Simulation summary

Q: What does DFT (r2SCAN) give for scandium dioxide [C2/m]?
A: The theoretical energy gap is 3.93 eV.